formula  symmetry  system  functional  remark  result
Rb<sub>2</sub>CdCl<sub>2</sub>Br<sub>2</sub>  I4/mmm, no. 139  -  DFT (PBEsol)  -  cell volume per atom 32 Å³/atom
tetradymite-type Bi<sub>2</sub>Te<sub>2</sub>Se  R-3m, no. 166  Se-site O (OSe), on 1 of 7 sublattice sites  rev-vdW-DF2  -  calculated gap between the highest occupied and lowest unoccupied levels 0.116 eV
TaPd2  Immm  (100) surface, 7.1 Å film  DFT (r2SCAN)  -  average distance from each atom to its closest neighbor 2.664 angstrom; distance between the top and bottom atomic planes of the slab 5.705 angstrom; minimum interatomic distance 2.624 angstrom
CaIn2Ir4Sn4  I-42m  -  DFT (PBEsol)  -  near-Fermi-level density of states (DOS, window half-width ≈ 0.4 eV) 0.221 states/eV per atom; Voigt–Reuss–Hill shear modulus 70.03 GPa; Hill-averaged Young's modulus 178.3 GPa; C<sub>11</sub> 228.3 GPa; C<sub>12</sub> 58.02 GPa; C<sub>13</sub> 91.74 GPa
HfZrS<sub>2</sub>Te<sub>2</sub>  C2/m, no. 12  sheet, 2-layer slab  optB88-vdW  -  vacuum work function 5.1 eV
NiAuSn<sub>6</sub>  C2/m, no. 12  -  DFT-LDA  -  cell volume per atom 25 Å³/atom
PdCuZnAl(1 1 0) surface  F-43m, no. 216  t<sub>film</sub> = 10.6 Å  BEEF-vdW  doubtful: the k-mesh, or the interpolation on it, may be too coarse  near-Fermi-level density of states (DOS, window half-width ≈ 0.2 eV) 0.322 states/eV per atom
TiS2  P63mc  sheet, 1 layer  HSE06+D3  -  energy of cleavage 0.3 J m-2